First-principles data

1. Mg3Pd4Hg2 (space group No. 164): DFT-PBEsol energy of formation -0.5 eV/atom
2. Sc5Cu4Al (space group No. 123): OFR2 (remark: doubtful: it includes the strain energy of another functional's geometry) energy of formation -0.3 eV/atom
3. Os2CoGe (space group No. 216): DFT-r2SCAN (remark: doubtful) energy of formation 0.4 eV/atom
4. ZnOsPd6 (space group P4/mmm): MACE-MPA-0 (machine-learned potential) energy of formation 0.0 eV/atom
5. CoGe4 (space group No. 152): DFT-r2SCAN energy of formation 0.1 eV/atom
6. BaCa2AlO4F (space group No. 140): SevenNet-0 (machine-learned potential) energy of formation -3.1 eV/atom
7. HfTa4N4 (space group I4/m): PET-OMat-S (machine-learned potential) energy of formation -1.0 eV/atom
8. Fe4Ga5Si3 (space group C2): MACE-MPA-0 (machine-learned potential) energy of formation -0.1 eV/atom
9. Y3In4Al2 (space group No. 12): MS0 (remark: doubtful: it includes the strain energy of another functional's geometry) energy of formation -0.5 eV/atom
10. AlSe (space group Fm-3m): RPA@r²SCAN energy of formation -0.5 eV/atom
11. KBa2O6Br (space group R-3): DFT-r2SCAN energy of formation -1.6 eV/atom
12. Cr2N (space group No. 141): DFT (LDA) energy of formation -0.6 eV/atom; vs experiment: Cr2N (P-31m): formation enthalpy = -30.5 kcal/mol (298 K)
13. Na2Li2TaO4 (space group No. 12): optB88-vdW (remark: doubtful: it includes the strain energy of another functional's geometry) energy of formation -2.4 eV/atom
14. Ag2C2N2SeS (space group Pm): DFT-r2SCAN (remark: doubtful: it includes the strain energy of another functional's geometry) energy of formation 0.2 eV/atom
15. La2NiPdZn (space group No. 44): DFT-HSE06 energy of formation -0.6 eV/atom
16. CsInCl3 (space group No. 148): DFT-PBEsol energy of formation -1.5 eV/atom
17. Y3Cu4Ge4 (space group No. 71): DFT-r2SCAN energy of formation -0.7 eV/atom
18. BaCo2Si2 (space group No. 139): DFT-PBEsol energy of formation -0.5 eV/atom
19. Sc2In2Al3As7 (space group No. 8): DFT-r2SCAN energy of formation -0.5 eV/atom
20. TaO2 (space group No. 225): WC (remark: doubtful: it includes the strain energy of another functional's geometry) energy of formation -2.4 eV/atom
21. K2TaNbO6 (space group No. 123): DFT-PBEsol energy of formation -2.7 eV/atom
22. Ca3Sb2P (space group No. 189): SCAN (remark: doubtful: it includes the strain energy of another functional's geometry) energy of formation -1.1 eV/atom
23. Cr3Fe (space group No. 194): DFT-PBEsol energy of formation 0.3 eV/atom
24. H8P2ClF (space group F-43m): PET-MAD-S 1.6+D3(BJ) (machine-learned potential) energy of formation -0.3 eV/atom